Simulation summary

formula; symmetry; theory; result
ordered ZrAs₀.₅P₀.₅; R3m, #160; r2SCAN; "avg. Bader charge (Zr) 1.66 e; avg. Bader charge (As) -1.46 e; avg. Bader charge (P) -1.85 e"
Ba₂NiPdSb₂; P6̄m2, #187; r2SCAN+rVV10; "slope of ln(magnetic moment) vs. ln(volume) 0.82; incompressibility K 56.0 GPa"